TiW (Amm2, orthorhombic), (011) surface plane, top layer a half layer of Ti, then TiW / DFT-r2SCAN / work function: 3.62 eV
ScHfGe2 (Amm2), (001) surface, ending in Hf over Ge / DFT-r2SCAN / work function: 3.62 eV